{"formula": "fluorine-passivated α-Al2O3(0001) with 15.3 fluorine atoms per nm²", "case": "reaction AlI* + F* + SiI4(g) → AlI2* + SiFI3(g) at a top Al atom (originally bonded to 3 O and 3 F), A = 1.37 nm² per surface cell", "xc": "rev-vdW-DF2//r2SCAN+rVV10", "remark": "not checked against measurements", "reaction energy of the ligand's uptake [eV]": 1.11}
{"formula": "substitutional C at a lattice site 0.7 Å below the stepped Mo(321) surface", "case": "optimized geometry has C off its nominal site", "xc": "rev-vdW-DF2", "remark": "this method missed its lab check on pure metals; metastable, as a structure with a displaced host atom lies lower", "substitution energy of C for Mo (C referenced to gas-phase CH4 minus 2 H2, Mo to solid Mo) [eV]": 2.12, "E_segr from a like site at 4.0 Å depth to this site (negative if exothermic) [eV]": -1.53}
{"formula": "amorphous SiO2 with 4.1 OH/nm²", "case": "trimethylaluminium adsorbed on a full inhibitor layer of (dimethylamino)trimethylsilane (bound by SiMe3(NMe2) + H* → SiC3H9* + C2H7N; 2.8 per nm²), less one molecule per cell,, slab cell with a surface area of 1.45 nm²", "xc": "optB88-vdW//r2SCAN+rVV10", "remark": "not checked against measurements; one patch of a glass that a learned potential made; the slab has a lower form", "ΔE_ads for the molecularly adsorbed state (negative = stable) [eV]": -0.99}
{"formula": "ZrSiO4", "sg": "I41/amd", "case": "Ir on Zr's site, in the growth that favours it most, with chemical potentials relative to the elements of -0.66 eV for Ir and -9.29 eV for Zr", "xc": "r2SCAN with HSE06 band edges", "remark": "not checked against measurements", "formation energy (charge +2, Fermi level at VBM) [eV]": 1.19, "formation energy (charge +1, Fermi level at VBM) [eV]": 2.01, "formation energy (charge 0, Fermi level at VBM) [eV]": 3.94, "formation energy (charge -1, Fermi level at VBM) [eV]": 6.64, "formation energy (charge -2, Fermi level at VBM) [eV]": 11.67, "formation energy (charge -3, Fermi level at VBM) [eV]": 16.61}